Computed values

According to LAK with a full core hole on r2SCAN geometries, an O atom (neighbours Ga at 1.86 Å (which has 4 O), Ga at 1.91 Å (4 O), Ga at 2.06 Å (5 O); 1.6 Å from the defect) at an O vacancy (charge +2; the missing O was bonded to 2 Ga and 1 Zn; nearest metals Ga at 2.0 Å, Ga at 2.1 Å, Zn at 2.5 Å, Ga at 3.6 Å and Zn at 3.7 Å) in amorphous Ga-Zn-O with Ga:Zn = 5:1 (remark: such values missed their lab check; a learned potential made the glass) has an O K-edge absorption onset shift relative to the same atom without the defect of 0.38 eV and an O K-edge absorption centroid shift relative to the same atom without the defect of -0.30 eV.